Computed values

- B2 ZrCo in Pm-3m: MVS (remark: not the ground state) D(E) averaged from about 0.2 eV below to about 0.2 eV above EF 0.597 states/eV per atom, mean Fermi speed 4.805 10⁵ m/s, spin polarization around the Fermi energy 67.42 %, largest local spin magnetic moment μ_spin 1.479 Bohr magnetons
- Tl₂InTiCl₆ in R-3, no. 148: DFT-r2SCAN atomic volume 29.4 Å^3/atom
- Ir₇In in Fm-3m, no. 225, neutral antisite Ir on the In sublattice (Ir_In), 32-atom host supercell: LAK D(E) averaged from about 0.4 eV below to about 0.4 eV above EF 0.765 states/eV per atom
- GaAl2BAs4 in R3m, Sn substituting for Ga, 1 in 4: DFT-r2SCAN (remark: doubtful) substitution energy E_sub 1.88 eV
- chalcopyrite CdSnP₂, substitutional Ta on the Sn site (Ta_Sn), site fraction 1/8: Hartree-Fock (remark: doubtful) calculated width of the largest electronic gap close to EF 6.614 eV; vs experiment: undoped CdSnP2 (I-42d): band gap = 1.23 eV (77 K, direct, A transition, photoluminescence)
- Mg2La3Ag in C2/m: r2SCAN+SOC D(E) averaged from about 0.4 eV below to about 0.4 eV above EF 0.973 states/eV per atom
- Ta₄Co₇IrAl₄ in Amm2, no. 38, intermediate pair: DFT-r2SCAN D(E) averaged from about 0.4 eV below to about 0.4 eV above EF 0.207 states/eV per atom, spin polarization around the Fermi energy 98.54 %, M_tot per cell 16 Bohr magnetons, largest local spin magnetic moment μ_spin 1.342 Bohr magnetons, defect pairing energy (negative when pairing is favourable) -0.038 eV
- Hf3Zr3VBi2 in P31m, Ta substituting for Zr, 1 in 9: AM05 (remark: doubtful: it includes the strain energy of another functional's geometry) substitution energy E_sub 1.42 eV
- BaAgSbSe3 in P21/m, (010) surface, 8.5 Å film: DFT-HSE06 calculated bandgap 1.76 eV
- Ga₄AlP₄As in I-4m2, no. 119, neutral native Ga interstitial (Gaᵢ), 50-atom host supercell: DFT-PBEsol calculated width of the largest electronic gap close to EF 1.045 eV, calculated ε(lowest unoccupied) − ε(highest occupied) 0.000 eV
- VPd₂Au in R3m, no. 160, (11-20) surface plane, 8.3 Å thick: DFT-r2SCAN D(E) averaged from about 0.2 eV below to about 0.2 eV above EF 0.830 states/eV per atom
- SrTiSn₃ in P6₃/mmc, no. 194, (11-20) surface plane, 13.8 Å thick: SevenNet-l3i5 (machine-learned potential) E_surf 0.66 J/m²
- In2NP in Cm: DFT-r2SCAN cell length a 14.27 angstrom, lattice constant b 3.853 angstrom, lattice parameter c 9.161 angstrom
- Ir4Zn5 in I4/mmm, (110) surface, 5.6 Å film: DFT-r2SCAN electron work function 5.24 eV
- Rb2KCu3As2 in R-3m, #166, neutral K-on-Rb antisite defect, supercell of 32 atoms: DFT (LDA) calculated width of the largest electronic gap close to EF 1.256 eV, calculated ε(lowest unoccupied) − ε(highest occupied) 1.256 eV
- Pd5Se8 in I-4m2, neutral Pd vacancy (6-fold site), 26-atom cell, Pd-rich: DFT-HSE06 (remark: doubtful: it includes the strain energy of another functional's geometry) E_f 2.63 eV